Formula  Space group  System  Theory  Remark  Result
amorphous InGaZnO4 with 6.9 OH/nm²  -  reaction O-AlMe2* + H2O → O-AlMe(OH)* + CH4 (co-reactant's ligand exchange; following O-H* + AlMe3 → O-AlMe2* + CH4; the grafted Al is bonded to one O and one OH of the surface), surface cell area 1.16 nm²  r2SCAN+rVV10  one patch of a glass that a learned potential made  ZPE contribution to the adsorption energy of the precursor state before reaction 0.13 eV
solid Zn2(C5Me5)2  -  molecular solid, P-1, 2 f.u. per primitive cell  r2SCAN-D4//rev-vdW-DF2  the same calculation in rev-vdW-DF2 missed its lab check on differences between like compounds; melting and decomposition are ignored; this method overstates metal-organics' vapor pressures, on average over tenfold; a very soft mode may overstate the entropy and pressure  log10 of the vapor pressure in Pa at 25 °C -2.2; log10 of the vapor pressure in Pa at 100 °C 1.9; log10 of the vapor pressure in Pa at 150 °C 3.8; log10 of the vapor pressure in Pa at 200 °C 5.3; sublimation temperature T_sub at a vapour pressure of 1 mmHg 378 K
gaseous MoF2Cl  -  name: chlorodifluoromolybdenum  ωB97M-V//ωB97X-D3(BJ)  not checked against measurements  vertical ionisation energy (VIE) 9.68 eV; IE_ad 9.28 eV; EA (vertical) 1.24 eV; adiabatic electron affinity (AEA) 1.69 eV; negative-ion vertical detachment energy 2.62 eV
gas-phase dissociative ionization e⁻ + Si(nPr)Cl2 → SiCl2⁺ + nPr + 2 e⁻  -  -  PBE0-D3(BJ)//ωB97X-D3(BJ)  not checked against measurements  E_th (thermochemical, 0 K) 11.49 eV
amorphous In-Ga oxide (In:Ga = 2:1)  -  In atom (bonded to 5 O; to 6 O without the defect; 2.65 Å from the defect) at an O vacancy (charge +2; the missing O was bonded to 3 In and 1 Ga; nearest metals Ga at 2.1 Å, In at 2.4 Å, In at 2.6 Å, Ga at 3.2 Å and In at 3.3 Å)  LAK on r2SCAN geometries  such values missed their lab check, which had only other elements; a learned potential made the glass; the sign means little, as η is near 1  ¹¹⁵In quadrupolar coupling constant C_Q -186 MHz
hydrogen-terminated silicon (111) with one hydrogen atom on each outermost silicon atom  -  Mo atom (in ClMoO2; bonded to 2 O and Cl, and to Si of the surface) of the adsorbed product of the step Si-H* + MoO2Cl2 → Si-MoO2Cl* + HCl, surface coverage 0.87 nm⁻²  PBEsol ΔSCF on r2SCAN+rVV10 geometries  its lab check passed, but had no case like this; its calibration, in a metal, may not carry over; the product may have lower forms; less sure, as electrons probably drifted into a level that the hole pulls down; less sure for a transition metal in a compound  Mo 3d5/2 XPS peak position on a binding-energy scale zeroed at the adsorbate-free surface's vacuum level and calibrated with one measured line 235.17 eV
Ti(0001) bearing 0.8 terrace F per nm²  -  etch step *TiF2 + *F → TiF3(g) (the Ti is an adatom, and takes F from the terrace), surface unit cell of 1.19 nm²  r2SCAN+rVV10  r2SCAN+rVV10's magnetism here may be an artefact  ZPE correction to E_a -0.02 eV
neutral S atom interacting with a neutral Ru atom in vacuum  -  lowest electronic state found, relative to the separated-atom limit  scalar-relativistic PBE0  not checked against measurements  E_int at R = 0.25 Å 7633.7 eV; E_int at R = 0.3 Å 5035.1 eV; E_int at R = 0.35 Å 3507.3 eV; E_int at R = 0.4 Å 2466.0 eV; E_int at R = 0.45 Å 1757.9 eV; E_int at R = 0.5 Å 1288.3 eV
amorphous multicomponent oxide with In, Ga and Zn cations in a mole ratio of 2:2:1  -  random O atom, undefected  r2SCAN with a full core hole  such values missed their lab check; a learned potential made the glass  32-site average of the O K-shell photoabsorption threshold E_th (0.25 Mb crossing, 1 eV smearing, calibrated to the experimental ZnO peak position) 531.86 eV; lowest site-resolved O K-edge NEXAFS onset (32 sites, threshold of 0.25 Mb, spectra broadened by 1 eV and calibrated to the experimental peak of ZnO) 530.84 eV; maximum O K-edge absorption onset over 32 sites (cross-section threshold 0.25 Mb, 1 eV broadening, calibrated to the measured ZnO peak) 533.35 eV; spread (1 s.d.) of the X-ray absorption onset at the oxygen K edge among 32 sites 0.51 eV; mean O K-edge leading-edge position at 0.25 Mb for the 7 sites with 2 In and 1 Ga in the first coordination shell (1 eV broadening, calibrated to the experimental ZnO peak position) 531.77 eV; mean O K-edge leading-edge position at 0.25 Mb for the 3 sites with 3 In and 1 Zn in the first coordination shell (1 eV broadening, calibrated to the experimental ZnO peak position) 531.81 eV
MgO  Fm-3m  P on O's site, charge +2, spin 1/2, about C2 symmetry, nucleus: O with 6 Mg at 1.94 to 2.14 Å, 3.15 Å from the atom with the most spin, mean of 2 alike  PBEsol on HSE06 geometries  this charge is never the stable one  isotropic ¹⁷O hyperfine constant A_iso 1.30 MHz; ¹⁷O dipolar hyperfine coupling T (A∥ = a_iso + 2T) 0.03 MHz; ¹⁷O quadrupole coupling constant 1.14 MHz; Voronoi atomic spin population ρ -0.002 electrons
Al2O3  R-3c  corundum-type structure, in compression along [10-10], other stresses relaxed  r2SCAN meta-GGA  -  lateral strain normal to both the load axis and [-12-10] at 0.8% axial compression 0.1 %; lateral strain normal to both the load axis and [-12-10] at 2% axial compression 0.4 %; lateral strain normal to both the load axis and [-12-10] at 4% axial compression 0.8 %; lateral strain normal to both the load axis and [-12-10] at 6% axial compression 1.2 %; lateral strain normal to both the load axis and [-12-10] at 8% axial compression 1.7 %; lateral strain normal to both the load axis and [-12-10] at 10% axial compression 2.3 %
a shorted capacitor of polar (Pca21) Hf0.5Zr0.5O2 (111) between Ru(0001) electrodes  -  6 cation planes thick, ordered alloy, at +2% biaxial strain, hcp Ru strained to fit the film, abrupt single-domain model, polarization counted from cubic fluorite  RPBE on r2SCAN+rVV10 geometries  the same calculation in r2SCAN+rVV10 missed its lab check; includes any change in the interface's bonding  n-type SBH difference between polarization states (away from minus toward the electrode) -0.17 eV
dissociation of TaFCl2 into TaFCl and Cl in the gas phase  -  -  PBE0-D3(BJ)//ωB97X-D3(BJ)  not checked against measurements; a ground state's spin is unsure  BDE(0 K) 4.80 eV
reaction AlCpI* → AlI* + (Cp)* on Al-terminated θ-CuAl2(001)  -  -  rev-vdW-DF2  this method puts whole depositions too far uphill  reaction energy with each species adsorbed separately -0.03 eV
missing oxygen atom in amorphous In-Ga-Zn oxide with In, Ga and Zn in the atomic ratio 1:1:4  -  N = 156 atoms, sample 6  DD-PBE0 + transition-state theory with r2SCAN prefactors  a learned potential made the glass; not checked against measurements; corrected for the glass's own relaxation  base-10 logarithm of the defect diffusivity in cm²/s at 100 °C in the +2 charge state -25.2; base-10 logarithm of the defect diffusivity in cm²/s at 200 °C in the +2 charge state -20.2; base-10 logarithm of the defect diffusivity in cm²/s at 300 °C in the +2 charge state -17.0; base-10 logarithm of the defect diffusivity in cm²/s at 400 °C in the +2 charge state -14.7
BCl2 adsorption complex on clean Cu(111)  -  intact molecule, surface coverage 1.14 nm^-2  vdW-DF2  -  shortest bond length between an B atom of the adsorbate and an Cu atom of the surface 2.19 Å
interstitial O at the Σ = 51 asymmetric grain boundary (1 -4 0)/(-10 -2 7) (48.9°) in bcc-Mo  -  number 63 of 121 candidate sites, most stable first, ranked by a machine-learned force field, solute areal density 0.81 nm⁻²  LAK + Landauer transport  the same calculation in r2SCAN missed its lab check on pure metals' clean boundaries  solute-induced increase in specific grain boundary resistance 0.032 fΩ m²; AR 1.10 fΩ m²; mean electron reflection probability for incidence from the (1 -4 0) grain 57.2 %; mean electron reflection probability for incidence from the (-10 -2 7) grain 55.2 %; ballistic Landauer conductance per unit area 0.5117 ×10¹⁵ S/m²
H transfer from adsorbed cyclo[CH2CH2CH2CHCH2CH2CHCH] to the Ru(0001) surface to form adsorbed cod  -  cod: 1,5-cyclooctadiene  rev-vdW-DF2  this method missed its lab check  activation energy from the adsorbed reactant 0.50 eV
gas-phase oxidative addition of SiH2Cl2 to CuI to form CuH(SiHCl2)I  -  -  PW6B95-D3(BJ) on a saddle from the learned potential OrbMol-v2  not checked against measurements; DFT didn't confirm this saddle  transition-state electronic energy relative to the separated reactants (triplet path) 248.0 kJ/mol
sublimation 1/2 Ga2(C6H12NO)2(Me)4(s) → GaC8H18NO(g) (C6H12NO has SMILES CC([O-])=NC(C)(C)C)  -  molecular crystal, space group P-1, hypothetical packing copied from the Al analogue  r2SCAN+rVV10//rev-vdW-DF2  the same calculation in rev-vdW-DF2 missed its lab check on differences between like compounds; a free molecule has an imaginary mode  electronic sublimation energy (no vibrational corrections) 87.5 kJ/mol; ΔH_sub(298 K) 82.2 kJ/mol
amorphous multicomponent oxide with In, Ga and Zn cations in a mole ratio of 1:3:2  -  O atom (bonded to 1 Ga and 2 Zn; 3.30 Å from the defect) at interstitial H (charge -1; as H on metal; nearest metals Zn at 1.7 Å, Zn at 1.7 Å, Zn at 2.4 Å, Zn at 3.1 Å and In at 3.1 Å)  HSE06 on r2SCAN geometries  such values missed their lab check; a learned potential made the glass; usually not the lowest form at this charge  ¹⁷O quadrupole coupling constant (C_Q) 5.49 MHz
baddeleyite-type hafnium dioxide  -  F_O–C_O pair, lowest-energy structure taken separately for each charge  r2SCAN meta-GGA  the pair may not be bound; not checked against measurements  relaxation volume at charge +4, Fermi level at the top of the valence band -0.4 Å³; relaxation volume ΔV_rel of the +4 charge state, Fermi energy at the conduction band edge 3.0 Å³
aqueous-phase Si–Ge bond scission by OH⁻ in the Si(OSiH3)(GeH3)2-GeH3 model cluster for SiGe under native oxide  -  microsolvated by 3 extra waters, 1 mol/L etchant, associative route  ωB97M-V/SMD//B3LYP-D4  this method missed its lab check  Gibbs free energy of association of the separated reactants into the reactant complex at 25 °C 34.5 kJ/mol; relative free energy ΔG of the adduct IM1 at 25 °C (separated reactants taken as zero) 2.1 kJ/mol; relative free energy of TS2 at 25 °C (Si-Ge cleavage, separated reactants taken as zero) 3.8 kJ/mol; Gibbs free energy of the second intermediate (bond cleaved, new group on the central atom) relative to the separated reactants at 25 °C -16.6 kJ/mol; ΔG(separated reactants → H-transfer TS3) at 25 °C -5.4 kJ/mol; G(product complex) − G(separated reactants) at 25 °C -95.5 kJ/mol
neutral Li atom interacting with a neutral Bi atom in vacuum  -  lowest-energy state found, μ > 0 for Bi(δ+) polarity  scalar-relativistic r2SCAN  -  dipole moment at a separation of 0.4 Å -0.27 D; dipole moment at a separation of 0.45 Å -0.28 D; dipole moment at a separation of 0.5 Å -0.39 D; dipole moment at a separation of 0.6 Å -1.14 D; dipole moment at a separation of 0.7 Å -1.97 D; dipole moment at a separation of 0.8 Å -1.93 D